{"formula": "AlCu3", "sg": "I4/mmm, #139", "xc": "r2SCAN", "states at the Fermi level [per eV per atom]": 0.31}
{"formula": "Bi3Mg4", "sg": "I-43d, #220", "xc": "r²SCAN+rVV10", "states at the Fermi level [per eV per atom]": 0.63}
{"formula": "CuRuCa", "sg": "Imma, #74", "xc": "r2SCAN", "states at the Fermi level [per eV per atom]": 0.43}
{"formula": "TiRhGa5", "sg": "P4/mmm", "xc": "r2SCAN", "states at the Fermi level [per eV per atom]": 0.35}
{"formula": "ZrMn2Na3Se6", "sg": "C2/m, #12", "xc": "r2SCAN", "states at the Fermi level [per eV per atom]": 0.25}
{"formula": "Mn3NiRh2As3", "sg": "Amm2", "xc": "r2SCAN", "states at the Fermi level [per eV per atom]": 0.41}
{"formula": "PtRhZrMg", "sg": "F-43m, #216", "xc": "r2SCAN", "states at the Fermi level [per eV per atom]": 0.62}
{"formula": "Pd15Cu4In", "sg": "P4/mmm", "xc": "r2SCAN", "states at the Fermi level [per eV per atom]": 0.99}
{"formula": "Ag5BS4", "sg": "Pmmn", "xc": "r2SCAN", "states at the Fermi level [per eV per atom]": 0.013}
{"formula": "Ga12CoU4", "sg": "Im-3m, #229", "xc": "r2SCAN", "states at the Fermi level [per eV per atom]": 0.27}
{"formula": "ordered Ni3Ga0.2Al0.8", "sg": "P4/mmm, #123", "xc": "r2SCAN", "states at the Fermi level [per eV per atom]": 0.51}
{"formula": "Ca2Rh2Si", "sg": "C2/c", "xc": "r2SCAN", "states at the Fermi level [per eV per atom]": 0.50}
{"formula": "CrAg2Au8", "sg": "P-1", "xc": "r2SCAN", "states at the Fermi level [per eV per atom]": 0.29}
{"formula": "Bi2YSr", "sg": "R-3m, #166", "xc": "r²SCAN+rVV10", "states at the Fermi level [per eV per atom]": 0.59}
{"formula": "Ti8Zn", "sg": "I4/mmm", "xc": "r2SCAN", "states at the Fermi level [per eV per atom]": 0.78}
{"formula": "Ti5Co4Rh", "sg": "P4/mmm", "xc": "r2SCAN", "states at the Fermi level [per eV per atom]": 0.58}
{"formula": "AlPd2Ca", "sg": "P6_3/mmc, #194", "xc": "r2SCAN", "states at the Fermi level [per eV per atom]": 0.39}
{"formula": "Ba2Zn5In", "sg": "Cmcm", "xc": "r2SCAN", "states at the Fermi level [per eV per atom]": 0.77}
{"formula": "ZnRh5Ti4", "sg": "P4/mmm, #123", "xc": "r2SCAN", "states at the Fermi level [per eV per atom]": 0.83}
{"formula": "HfIr2Si", "sg": "Cmcm, #63", "xc": "r2SCAN", "states at the Fermi level [per eV per atom]": 0.57}
{"formula": "Pd12MnZr3", "sg": "P4/mmm, #123", "xc": "r2SCAN", "states at the Fermi level [per eV per atom]": 0.18}
{"formula": "Sb3Te", "sg": "R-3m, #166", "xc": "r²SCAN+rVV10", "states at the Fermi level [per eV per atom]": 0.58}
{"formula": "CuTiZr2", "sg": "P4/mmm, #123", "xc": "r2SCAN", "states at the Fermi level [per eV per atom]": 0.66}
{"formula": "GaRh5Nb2", "sg": "Pbam, #55", "xc": "r2SCAN", "states at the Fermi level [per eV per atom]": 0.18}
{"formula": "Co3B", "sg": "Pnma, #62", "xc": "r2SCAN", "states at the Fermi level [per eV per atom]": 0.78}
{"formula": "Au3GaSb", "sg": "P21/m", "xc": "r2SCAN", "states at the Fermi level [per eV per atom]": 0.31}
{"formula": "Al10Rh2Y", "sg": "Cmcm, #63", "xc": "r2SCAN", "states at the Fermi level [per eV per atom]": 0.29}
{"formula": "FeMn3N4", "sg": "I-42m, #121", "xc": "r2SCAN", "states at the Fermi level [per eV per atom]": 0.21}
{"formula": "Y3Sr2Te6", "sg": "C2/m, #12", "xc": "r²SCAN+rVV10", "states at the Fermi level [per eV per atom]": 0.29}
{"formula": "Ru2ScY2", "sg": "Immm, #71", "xc": "r2SCAN", "states at the Fermi level [per eV per atom]": 0.67}
{"formula": "In2PtNiMg4", "sg": "P-6m2, #187", "xc": "r2SCAN", "states at the Fermi level [per eV per atom]": 0.35}
{"formula": "ZrGeTe", "sg": "P4/nmm, #129", "xc": "r2SCAN", "states at the Fermi level [per eV per atom]": 0.22}